DFT results

HfO2 [C2/m]; PBE0, of the electrons alone, at long wavelengths; birefringence Δn: 0.177; RI: 1.977 [lab value: HfO2 (phase not stated): refractive index 1.95 (infrared)]
TiAlO3 [R32]; r²SCAN; calculated density: 4.29 g cm⁻³; decomposition energy ΔE_d (compound minus competing phases): 77 meV per atom; cohesive energy E_c: 6.52 eV atom⁻¹
LuCo4Sn3Sb9 [R3]; HSE06; calculated minimum direct band gap: 0.43 eV
AgCuLi4Sb2 [P-4m2], gap: HSE06; r²SCAN+rVV10 with the gap of HSE06, with independent particles; layer thickness d (OD = 3, λ = 193 nm): 52 nm; refractive index n of the film at 193 nm: 0.94; extinction coefficient k of the film at 193 nm: 2.16
Cu2GaBS4 [I-4]; r²SCAN; calculated energy gap: 2.2 eV
Pt3CaO6 [C2/m]; r²SCAN; BTE-calculated LTC along the a axis at 300 K using r2SCAN: 22.57 W/mK; r2SCAN lattice thermal conductivity κ_L in the b direction at 300 K from the phonon Boltzmann equation: 26.75 W/mK; κ_ph ∥ c (300 K, BTE, r2SCAN): 9.88 W/mK; κ-weighted median phonon MFP (r2SCAN, BTE, 300 K): 71.5 nm; average lattice thermal conductivity κ_L at 300 K without isotope scattering (Boltzmann transport equation, r2SCAN): 18.67 W/mK; four-phonon contribution to the total scattering rate of heat-carrying phonons at 300 K (BTE, r2SCAN): 5.7 %
GaLa2N3 [Pnma], no spin; r²SCANh; calculated energy gap: 1.4 eV
SF7B(100) surface [I-42m]; r²SCAN; surface energy σ: 0.0 J m-2
BaAgScTe3 [Pnma], temperature: 600, bands: hse06, carriers: electrons, doping: 19; strained cells' levels (r²SCAN, without spin-orbit coupling); deformation potential Ξ of the conduction band: 1.2 eV
BaB3N3F2 [P-3]; HSE06; calculated minimum direct band gap: 6.04 eV; calculated band gap including spin-orbit coupling: 5.71 eV
CaNdO2 [I41/amd]; r²SCAN, for the best-conducting or the mean polarisation; lowest plasmon excitation energy (polarization-averaged or polarized along the best-conducting direction): 2.89 eV
NaNbO3 [R3c]; DD-RSH-CAM with spin-orbit coupling; calculated energy gap: 5.3 eV [lab value: NaNbO3 (Pbcm): band gap 3.4 eV (approximate typical value)]
MoAc2SrO6 [P2_1/c]; r²SCAN+U; shear modulus: 50 GPa; Young's modulus: 134 GPa
Co3Lu5 [P4/ncc]; GGA-PBEsol; minimum directional plasma frequency: 1.63 eV; largest principal value of the plasma frequency tensor: 1.76 eV; rms electron velocity at the Fermi level: 1.71 10⁵ m/s; ρ_0λ: 32.4 10⁻¹⁶ Ω m²; ρ_0λ along the optimal transport axis: 30.1 10⁻¹⁶ Ω m²; product of bulk resistivity and mean free path along the least favourable axis: 33.7 10⁻¹⁶ Ω m²
Ge5P6 [P2_1/m]; r²SCAN+rVV10; κ-weighted median phonon MFP (r2SCAN, BTE, 300 K): 82.5 nm; four-phonon contribution to the total scattering rate of heat-carrying phonons at 300 K (BTE, r2SCAN): 8.6 %
tungstenite (WS2) [P6_3/mmc]; HSE06 with spin-orbit coupling where it matters, at 300 K; n-type DOS effective mass m_d* at the HSE06 level: 1.73 m_0
AgBi3O6 [P21/c], temperature: 300; Boltzmann equation in PET-MAD, on a structure that the potential relaxed and DFT didn't; average phonon broadening relative to mode frequency at 300 K from the BTE with a machine-learning force field: 12.96 %
Ba2OSe [P4/nmm]; r²SCAN+rVV10; volume per atom: 29 Å3/atom
VOF4 [P2_1/m]; r²SCAN+U+rVV10; shear modulus: 9 GPa; Young's modulus: 24 GPa
IrPSe [P213], wavelength: 430, thickness: 400, diameter: 20, bias: 0.8, gap: HSE06, bands: semilocal; HSE06, with r²SCAN's spin-orbit correction; calculated photodiode E_g: 2.19 eV
HfBiNd2O4 [P4/mmm]; r²SCAN, from the optical spectrum; Drude plasma energy ħω_p: 4.06 eV
SnHfO4 [Pmc2_1]; PBE0 (remark: without LO-TO splitting); highest optical phonon frequency at Γ: 775 1/cm
TlLiNaSb [P4/nmm], temperature: 300, bands: hse06, doping: 19; Boltzmann transport at a constant relaxation time (r²SCAN's bands fitted to HSE06's, with spin-orbit coupling); S (p = 10¹⁹ cm⁻³, T = 300 K, constant τ): 389 μV K⁻¹; hole conductivity effective mass at 300 K and a carrier concentration of 10¹⁹ cm⁻³: 0.20 m_0; Fermi surface complexity factor at a hole concentration of 10¹⁹ cm⁻³ and 300 K: 32.3; peak thermoelectric power factor (PF) for holes at 300 K with a constant relaxation time of 10 fs: 72.9 μW/(cm K²); (S²σ)_max for hole doping along the highest-PF axis (CRTA, τ = 10 fs, T = 300 K): 79.9 μW/(cm K²); best-to-worst-axis S²σ ratio at 300 K, at the hole concentration that maximizes the best-axis S²σ: 1.3
Co6CaO12 [P-1], temperature: 300; Boltzmann equation in r²SCAN+U; mean relative phonon linewidth at 300 K (r2SCAN+U): 0.6 %
Po2Te [P-3m1]; GGA-PBEsol; ρ_ph(300 K) along the highest-conductivity axis, with SOC: 27.66 μΩ-cm; ρ_max/ρ_min over crystal directions (SOC included): 1.02; Ziman resistivity ρ_e-ph at T = 77 K with spin-orbit coupling (SOC): 6.44 μΩ-cm; phonon-limited TCR at 300 K with SOC: 0.339 % per K; Drude relaxation time at 300 K with spin-orbit coupling: 4.5 fs; PBEsol plasma energy including spin-orbit coupling: 6.21 eV
Ag2BiNi2V2O8(AsO4) [I41/acd]; r²SCAN+U; heat of formation: -1.6 eV atom⁻¹
CuAu-ordered GaAlN2 [P-4m2]; r²SCAN; calculated density: 4.75 g cm⁻³; decomposition energy ΔE_d (compound minus competing phases): 16 meV per atom; cohesive energy E_c: 5.12 eV atom⁻¹
AgCuAsP3 [P2_1/c]; HSE06; calculated minimum direct band gap: 1.14 eV
InKSb4(101) surface [Pnma]; r²SCAN (remark: perhaps lowered by a distortion); surface energy σ: 0.5 J m-2
Rh2CoBiO5 [Cmcm]; r²SCAN+U; magnetic moment: 0.2 Bohr magnetons per atom
Ga4PbGe3Sb4O24 [Pmm2]; r²SCAN; compression modulus: 215 GPa
Ga2In7CdON9 [P1]; r²SCAN; shear modulus: 59 GPa